Simulation summary

## CdO₂Zn (Pna2₁), (010) slab, 3.4 Å thick film
r²SCAN results
surface formation energy: 0.9 J/m²

## Mg₅P₄Sr (P3̄m1), (112̄0) slab, 8.4 Å thick film
HISS results
calculated minimum direct band gap: 2.312 eV

## Ge2C (I41/amd), neutral O interstitial, 30-atom cell
r2SCAN-L results
DOS near EF (about ±0.4 eV): 0.103 states/eV per atom

## Mn₃N₂, (101)-cut slab, thickness ≈ 11 Å, Co substituted for the outermost Mn
HSE06 results
magnetic moment per atom: 1.6 μB/atom

## CdSe₂Te₂Zn₃ (Cm)
Stillinger-Weber (force field) results
lowest ω_opt(Γ) (< 0 if imaginary): 71.08 cm^-1

## α-P₂W, (010) slab, 9.4 Å thick film
SOGGA results
remark: doubtful: it includes the strain energy of another functional's geometry
surface formation energy: 2.2 J/m²

## anatase-type O₂Zr, (110) slab, 7.1 Å thick film
LDA results
remark: doubtful: it includes the strain energy of another functional's geometry
surface formation energy: 1.9 J/m²
observed: O2Zr (monoclinic, P21/c): mean surface energy = 1.9 J/m² (surface enthalpy, derived from experimental data)

## BaNiP₄Pd (I4̄m2)
HSE06 results
remark: doubtful
DOS near EF (about ±0.4 eV): 0.251 states/eV per atom

## BaCaSb (P4/nmm), neutral antisite Ba on the Ca sublattice, 24-atom simulation cell, with respect to the elemental phases
optB88-vdW results
remark: doubtful: it includes the strain energy of another functional's geometry
energy of formation: 0.3 eV

## La3Cu4Zn7 (C2/m), neutral Cu vacancy (9-fold site), 28-atom cell, from the pure elements
PET-OMat-S (machine-learned potential) results
energy of formation: 0.6 eV

## NbTa₂W₅ (I4/mmm), (100) slab, 11.3 Å thick film
HSE12s results
calculated band gap: 0.0 eV

## Al₄CuNi₃ (Im3̄m), neutral antisite Al on the Cu sublattice, simulation box of 32 atoms
PBEsol results
DOS near EF (about ±0.4 eV): 0.310 states/eV per atom

## RuIrCo3 (Imm2), (010) surface, 5.3 Å film
HISS results
calculated band gap: 0.0 eV

## CdIn₂S₂Se₂ (C2), Te substituting for S, substituted fraction x = 1/10
r²SCAN results
substitutional energy: 0.6 eV

## P₂Si, Ge substituting for P (site 2 of 4) in a sheet, substituted fraction x = 1/32
HISS results
IP: 6.3 eV

## Ge₂Pt₅ (C2/c)
PBEsol results
E_f: -0.3 eV/atom

## Ti3W2Zn (P4/mmm), (110) surface, 9.0 Å film
r2SCAN+SOC results
remark: doubtful: it includes the strain energy of another functional's geometry
surface formation energy: 2.4 J/m²

## Br₄MnPb (P2/m)
SevenNet-0+D3(BJ) (machine-learned potential) results
B0: 17 GPa

## CrMnNb₂ (P4/mmm)
BEEF-vdW results
DOS near EF (about ±0.4 eV): 0.751 states/eV per atom

## Au₄Pd₃Y (I4/mmm), (100) slab, 6.1 Å thick film
MACE-MPA-0 (machine-learned potential) results
surface formation energy: 1.1 J/m²

## Ni₂P₃Ti₄ (Amm2), (010) slab, 16.1 Å thick film
PBEsol results
remark: doubtful: the smearing may have much effect on the result
work function: 3.7 eV

## Ag₂Ga₂MgY₂ (C2/m)
SG4 results
volume per atom: 21 Å³ per atom

## MgIr8, (110) film, about 12 Å thick ({100} on the underlying cubic axes)
PBEsol results
work function: 5.5 eV

## SnTi₂Zn (I4/mmm), (100) slab, 4.0 Å thick film
rev-vdW-DF2 results
remark: doubtful: it includes the strain energy of another functional's geometry
surface formation energy: 1.5 J/m²